Compound & Space group & System & Method & Result \\
\hline
Ni2Ir & Immm & (051) surface & r²SCAN+rVV10 & surface energy 2.66 J/m² \\
TaZrN & P4/nmm & - & PBEsol & density 11.18 g/cm³; energy above competing phases 32 meV/atom; states at Fermi level 0.50 per eV per atom \\
Er2Rh2Th2HfO12 & C2/m & - & r2SCAN & volume 13.0 Å³ per atom \\
Hf$_4$LiN$_5$ & I4/m & (1 0 0) surface plane & r²SCAN+rVV10 & work function 2.05 eV \\